DFT results

Calculations on Ca5Pt3 in P63/mcm with r²SCAN yield a formation energy of -0.9 eV per atom.
With r²SCAN, we obtain for Lu3AuO6 in P-1 a formation energy of -3.0 eV per atom.